Calculated properties

revPBE predicts that the V_Mn^{×} defect in LiMgPdSn-type MnFeCoSi (32-atom cell, from the pure elements) (remark: doubtful: it includes the strain energy of another functional's geometry) has a formation energy E_f of -0.08 eV.
SevenNet-l3i5 (machine-learned potential) gives the (111) face of L12 TiZn3 (13.4 Å film) a γ_surf of 1.18 J m-2.